Computed values

gas-phase reaction Ta(NEt)Et3 → Ta(NEt)Et2 + Et by ωB97M(2)//PBE0-D3(BJ) -> bond dissociation enthalpy at 298 K 311.3 kJ/mol
the gas-phase reaction Cr(CO)5(CNMe) → Cr(CO)5 + CNMe, CNMe: methyl isocyanide by r2SCAN-D4//PBE0-D3(BJ) (remark: this method missed its lab check) -> bond dissociation enthalpy at 298 K 199.0 kJ/mol
gas-phase reaction Hf(NH2)(NMe2)3 → Hf(NMe2)3 + NH2 by ωB97M-V//PBE0-D3(BJ) (remark: not checked against measurements) -> bond dissociation enthalpy at 298 K 449.4 kJ/mol, Gibbs energy of reaction at 298 K and 1 bar 407 kJ/mol, Gibbs energy of reaction at 500 K and 1 bar 377 kJ/mol, Gibbs energy of reaction at 700 K and 1 bar 348 kJ/mol
gas-phase reaction MgMeCl → MgCl + Me by ωB97M-V//PBE0-D3(BJ) (remark: not checked against measurements) -> bond dissociation enthalpy at 298 K 278.4 kJ/mol, Gibbs energy of reaction at 298 K and 1 bar 236 kJ/mol, Gibbs energy of reaction at 500 K and 1 bar 207 kJ/mol, Gibbs energy of reaction at 700 K and 1 bar 178 kJ/mol
gas-phase reaction MoEt6 → MoEt5 + Et by PBE0-D3(BJ) -> bond dissociation enthalpy at 298 K 65.1 kJ/mol, reaction entropy at 298 K and 1 bar 222 J/(mol K)
gas-phase reaction AuMe3(thf) → AuMe3 + THF, thf: tetrahydrofuran by ωB97M(2)//PBE0-D3(BJ) (remark: this method missed its lab check) -> bond dissociation enthalpy at 298 K 87.5 kJ/mol
gas-phase reaction YCp2(SiH3) → YCp2 + SiH3 by PBE0-D3(BJ) (remark: not checked against measurements) -> bond dissociation enthalpy at 298 K 269.4 kJ/mol, reaction entropy at 298 K and 1 bar 139 J/(mol K)
gas-phase reaction InBr → In + Br by CCSD(T)//PBE0-D3(BJ) (remark: not checked against measurements; spin-orbit coupling is treated only roughly) -> bond dissociation enthalpy at 298 K 370.6 kJ/mol
gas-phase reaction Ir(C5Me5)(C2H4)2 → Ir(C5Me5)(C2H4) + C2H4 by CCSD(T)//PBE0-D3(BJ) (remark: not checked against measurements) -> bond dissociation enthalpy at 298 K 198.7 kJ/mol
gas-phase reaction MoF5(OiPr) → MoF5 + OiPr by CCSD(T)//PBE0-D3(BJ) (remark: not checked against measurements) -> bond dissociation enthalpy at 298 K 286.7 kJ/mol
gas-phase reaction ReCp(CO)2(PF3) → ReCp(CO)2 + PF3 by CCSD(T)//PBE0-D3(BJ) (remark: not checked against measurements) -> bond dissociation enthalpy at 298 K 282.5 kJ/mol
gas-phase reaction Pt(dmap)2 → Pt(dmap) + dmap, dmap: 1-dimethylamino-2-propoxo by ωB97M(2)//PBE0-D3(BJ) (remark: not checked against measurements; far from the other functionals) -> bond dissociation enthalpy at 298 K 552.0 kJ/mol
the gas-phase reaction SiMe3F → SiMe2F + Me by ωB97M-V//PBE0-D3(BJ) -> bond dissociation enthalpy at 298 K 406.4 kJ/mol, Gibbs energy of reaction at 298 K and 1 bar 355 kJ/mol, Gibbs energy of reaction at 500 K and 1 bar 320 kJ/mol, Gibbs energy of reaction at 700 K and 1 bar 285 kJ/mol
gas-phase reaction Rh(hfac)(C2H4)2 → Rh(C2H4)2 + hfac, hfac: hexafluoroacetylacetonato by PBE0-D3(BJ) (remark: not checked against measurements) -> bond dissociation enthalpy at 298 K 387.6 kJ/mol, reaction entropy at 298 K and 1 bar 228 J/(mol K)
the gas-phase reaction GaMe2(SiMe3) → GaMe2 + SiMe3 by r2SCAN-D4//PBE0-D3(BJ) (remark: not checked against measurements) -> bond dissociation enthalpy at 298 K 263.9 kJ/mol
the gas-phase reaction AlMe2(hmds) → AlMe2 + hmds, hmds: bis(trimethylsilyl)amido by ωB97M(2)//PBE0-D3(BJ) (remark: not checked against measurements) -> bond dissociation enthalpy at 298 K 479.8 kJ/mol
gas-phase reaction YCl3(py) → YCl3 + pyridine, py: pyridine by CCSD(T)//PBE0-D3(BJ) (remark: not checked against measurements) -> bond dissociation enthalpy at 298 K 162.4 kJ/mol
the gas-phase reaction ZnMe(Me-amd) → Zn(Me-amd) + Me, Me-amd: N,N'-dimethylacetamidinato by CCSD(T)//PBE0-D3(BJ) (remark: the same calculation in ωB97M-V missed its lab check) -> bond dissociation enthalpy at 298 K 316.9 kJ/mol
gas-phase reaction Mo(NtBu)2F2 → Mo(NtBu)2F + F by ωB97M(2)//PBE0-D3(BJ) -> bond dissociation enthalpy at 298 K 528.6 kJ/mol
the gas-phase reaction IrBr2 → IrBr + Br by CCSD(T)//PBE0-D3(BJ) (remark: not checked against measurements; spin-orbit coupling is treated only roughly) -> bond dissociation enthalpy at 298 K 336.6 kJ/mol
gas-phase reaction BMe2(SiH3) → BMe(SiH3) + Me by CCSD(T)//PBE0-D3(BJ) (remark: not checked against measurements) -> bond dissociation enthalpy at 298 K 413.2 kJ/mol
gas-phase reaction Zn(NHMe)2 → Zn(NHMe) + NHMe by PBE0-D3(BJ) (remark: not checked against measurements) -> bond dissociation enthalpy at 298 K 300.5 kJ/mol, reaction entropy at 298 K and 1 bar 171 J/(mol K)
gas-phase reaction GeF2(OH)2 → GeF2(OH) + OH by CCSD(T)//PBE0-D3(BJ) (remark: not checked against measurements) -> bond dissociation enthalpy at 298 K 447.0 kJ/mol
the gas-phase reaction Ag(allyl) → Ag + allyl by CCSD(T)//PBE0-D3(BJ) (remark: not checked against measurements; the program warned about an electronic state) -> bond dissociation enthalpy at 298 K 132.4 kJ/mol
the gas-phase reaction Y(allyl)3 → Y(allyl)2 + allyl by CCSD(T)//PBE0-D3(BJ) (remark: not checked against measurements; the program warned about an electronic state) -> bond dissociation enthalpy at 298 K 311.9 kJ/mol
gas-phase reaction ZnCl(Me-amd) → Zn(Me-amd) + Cl, Me-amd: N,N'-dimethylacetamidinato by r2SCAN-D4//PBE0-D3(BJ) -> bond dissociation enthalpy at 298 K 450.4 kJ/mol
gas-phase reaction NbF4(OiPr) → NbF4 + OiPr by PBE0-D3(BJ) (remark: not checked against measurements) -> bond dissociation enthalpy at 298 K 378.0 kJ/mol, reaction entropy at 298 K and 1 bar 170 J/(mol K)
gas-phase reaction AlH3(CO) → AlH3 + CO by CCSD(T)//PBE0-D3(BJ) -> bond dissociation enthalpy at 298 K 39.5 kJ/mol
gas-phase reaction ZnCl(SMe) → ZnCl + SMe by r2SCAN-D4//PBE0-D3(BJ) (remark: not checked against measurements) -> bond dissociation enthalpy at 298 K 309.4 kJ/mol
gas-phase reaction BMe2(NiPr2) → BMe2 + NiPr2 by PBE0-D3(BJ) (remark: not checked against measurements) -> bond dissociation enthalpy at 298 K 478.9 kJ/mol, reaction entropy at 298 K and 1 bar 217 J/(mol K)
gas-phase reaction Cr(vtms)(CO)5 → Cr(vtms)(CO)4 + CO, vtms: vinyltrimethylsilane by CCSD(T)//PBE0-D3(BJ) (remark: the program warned about an electronic state) -> bond dissociation enthalpy at 298 K 122.2 kJ/mol
gas-phase reaction TaCl5(SMe2) → TaCl5 + Me2S by ωB97M-V//PBE0-D3(BJ) (remark: not checked against measurements) -> bond dissociation enthalpy at 298 K 89.9 kJ/mol, Gibbs energy of reaction at 298 K and 1 bar 42 kJ/mol, Gibbs energy of reaction at 500 K and 1 bar 8 kJ/mol, Gibbs energy of reaction at 700 K and 1 bar -24 kJ/mol